* clean Si(001)-2×1, band of the bend of SiH bonded to three Si (2 modes per cell) at the reacting site after the step AsH3(g) → AsH2* + H* (at the two atoms of one dimer (bare Si and bare Si)), 2.4 nm² cell: rev-vdW-DF2 (remark: not checked against measurements; the product may have lower forms) infrared intensity per cell for polarization perpendicular to the surface 0.1 km/mol
* amorphous SiO2 with 4.1 OH/nm², band of the O-H stretch of hydrogen-bonded OH bonded to Si (one mode per cell) at the reacting site after the step O-H* + O-SiH3* → (O)2SiH2* + H2 (earlier: SiH3(NiPr2) binds at O-H and loses NiPr2 as HNiPr2), lateral cell size 1.5 nm²: DFT (PBEsol) (remark: not checked against measurements; one small patch, and a learned potential made the glass; the product may have lower forms) infrared intensity per cell for polarization perpendicular to the surface 0.2 km/mol
* β-Si3N4(0001) with surface densities of 6.0 nm⁻² for NH2 and 6.0 nm⁻² for NH, band of the antisymmetric deformation of CH3 bonded to Si (2 modes per cell) at the reacting site after the step N-H* + SiMe2(NMe2)2 → N-SiMe(NMe2)2* + CH4, lateral cell size 1.5 nm²: r2SCAN+rVV10 (remark: not checked against measurements; the product may have lower forms) infrared intensity per cell for polarization perpendicular to the surface 1.7 km/mol